Computed values

Task: estimate the mBEEF result for HfTa2NbC4 [P4/mmm, no. 123].
Answer: near-Fermi-level density of states (DOS, window half-width ≈ 0.2 eV) 0.293 states/eV per atom

Task: estimate the r2SCAN meta-GGA result for Hf2C [R-3m, no. 166].
Answer: near-Fermi-level density of states (DOS, window half-width ≈ 0.2 eV) 0.589 states/eV per atom, mean Fermi speed 3.877 10⁵ m/s, direction-averaged Drude plasma frequency 4.196 eV, Drude ħω_p (ab-plane component) 4.449 eV, Drude ħω_p (c-axis component) 3.637 eV and direction-averaged ρλ 12.23 10⁻¹⁶ Ω m²

Q: What does r2SCAN+SOC give for Ti2HfRh3 [P4/mmm]?
A: The near-Fermi-level density of states (DOS, window half-width ≈ 0.2 eV) is 0.835 states/eV per atom.

Task: estimate the r2SCAN meta-GGA result for NbPt [Amm2, no. 38] (under uniaxial strain of -0.5% in the [001] direction).
Answer: near-Fermi-level density of states (DOS, window half-width ≈ 0.2 eV) 0.870 states/eV per atom

Q: What does HSE06 hybrid DFT give for La2Rh2Sb [Immm, no. 71]?
A: The near-Fermi-level density of states (DOS, window half-width ≈ 0.2 eV) is 0.383 states/eV per atom.

Q: What does DFT (PBEsol) give for HfNiCuIn [F-43m] (-3% biaxial strain in the (001) plane, other dimensions held)?
A: The near-Fermi-level density of states (DOS, window half-width ≈ 0.2 eV) is 0.392 states/eV per atom, the mean Fermi speed is 4.391 10⁵ m/s, the strain energy E_s is 29.77 meV/atom and the average in-plane stress (tensile positive) is -11.31 GPa.

Task: estimate the rev-vdW-DF2 result for Sr2CaRuSe6 [I4/m].
Answer: near-Fermi-level density of states (DOS, window half-width ≈ 0.2 eV) 0.664 states/eV per atom

Q: What does rVV10 give for Y3N2 [R-3m, no. 166]?
A: The near-Fermi-level density of states (DOS, window half-width ≈ 0.2 eV) is 0.654 states/eV per atom.

Task: estimate the DFT (PBEsol) result for Li2PtGa [F-43m, no. 216].
Answer: near-Fermi-level density of states (DOS, window half-width ≈ 0.2 eV) 0.335 states/eV per atom, mean Fermi speed 8.760 10⁵ m/s, direction-averaged Drude plasma frequency 7.425 eV and direction-averaged ρλ 8.540 10⁻¹⁶ Ω m²

Q: What does DFT (PBEsol) give for NbTi3Si2Ge2 [Pmmm, no. 47]?
A: The near-Fermi-level density of states (DOS, window half-width ≈ 0.2 eV) is 0.612 states/eV per atom, the modulus of rigidity (Hill average) is 46.81 GPa, the modulus of elasticity (Hill average) is 126.5 GPa, the Hill-averaged Poisson ratio is 0.351, the longitudinal wave velocity of the polycrystalline aggregate is 5.834 km/s and the v_t (polycrystal) is 2.797 km/s.

Task: estimate the HSE03 result for Al3BN2Sb2 [Cm, no. 8].
Answer: near-Fermi-level density of states (DOS, window half-width ≈ 0.2 eV) 0.193 states/eV per atom

Q: What does vdW-DF2 give for NbZr3C4 [Pmmm, no. 47]?
A: The near-Fermi-level density of states (DOS, window half-width ≈ 0.2 eV) is 0.253 states/eV per atom.

Q: What does HSE06 hybrid DFT give for SrAg2GaZn [Imm2, no. 44]?
A: The near-Fermi-level density of states (DOS, window half-width ≈ 0.2 eV) is 0.371 states/eV per atom.

Task: estimate the DFT (PBEsol) result for L11 PtPd.
Answer: near-Fermi-level density of states (DOS, window half-width ≈ 0.2 eV) 1.882 states/eV per atom, mean Fermi speed 3.528 10⁵ m/s, direction-averaged Drude plasma frequency 7.746 eV, Drude ħω_p (ab-plane component) 7.939 eV, Drude ħω_p (c-axis component) 7.344 eV and direction-averaged ρλ 4.145 10⁻¹⁶ Ω m²

Q: What does MS2 give for Ta3Al [Cmcm, no. 63]?
A: The near-Fermi-level density of states (DOS, window half-width ≈ 0.2 eV) is 0.503 states/eV per atom.

Q: What does HSE06 hybrid DFT give for W4Pt [R-3m] (on the lattice of V4Pt)?
A: The near-Fermi-level density of states (DOS, window half-width ≈ 0.2 eV) is 0.609 states/eV per atom.

Q: What does LDA+U give for CoBi2O6 [P-31m, no. 162] (under uniaxial strain of +2.4% in the [0001] direction)?
A: The near-Fermi-level density of states (DOS, window half-width ≈ 0.2 eV) is 0.186 states/eV per atom, the DOS spin polarization near E_F is -94.23 % and the largest on-site spin moment is 2.668 Bohr magnetons.

Task: estimate the WC result for AgAl3 [Pmmm, no. 47].
Answer: near-Fermi-level density of states (DOS, window half-width ≈ 0.2 eV) 0.321 states/eV per atom

Task: estimate the HSE06 hybrid DFT result for Fe2Pd3Zn [P4/mmm, no. 123].
Answer: near-Fermi-level density of states (DOS, window half-width ≈ 0.2 eV) 0.260 states/eV per atom, DOS spin polarization near E_F -27.91 % and largest on-site spin moment 3.551 Bohr magnetons

Task: estimate the r2SCAN meta-GGA result for rock-salt tantalum monoxide.
Answer: near-Fermi-level density of states (DOS, window half-width ≈ 0.2 eV) 0.606 states/eV per atom and mean Fermi speed 8.321 10⁵ m/s

Task: estimate the r2SCAN meta-GGA result for Au4Cu2Ga [I4/mmm].
Answer: near-Fermi-level density of states (DOS, window half-width ≈ 0.2 eV) 0.278 states/eV per atom

Task: estimate the HSE06 hybrid DFT result for Co4Ga3Ge [P4/mmm, no. 123] (ε = +1% along [110], all other strain components zero).
Answer: near-Fermi-level density of states (DOS, window half-width ≈ 0.2 eV) 0.329 states/eV per atom, DOS spin polarization near E_F -19.96 % and largest on-site spin moment 1.110 Bohr magnetons

Q: What does r2SCAN+SOC give for BaZnSn [C2/m]?
A: The near-Fermi-level density of states (DOS, window half-width ≈ 0.2 eV) is 0.137 states/eV per atom.

Task: estimate the DFT (PBEsol) result for MoRu3 [Pmm2, no. 25].
Answer: near-Fermi-level density of states (DOS, window half-width ≈ 0.2 eV) 0.907 states/eV per atom, mean Fermi speed 4.514 10⁵ m/s, direction-averaged Drude plasma frequency 6.808 eV, direction-averaged ρλ 5.787 10⁻¹⁶ Ω m² and energy difference ΔE with respect to the P63/mmc phase 36.16 meV/atom